Task: estimate the r2SCAN+SOC result for the (110) SrZrPt2 surface (space group P4/mmm) (d_slab = 12.0 Å).
Answer: D(E) averaged from about 0.2 eV below to about 0.2 eV above EF 0.615 states/eV per atom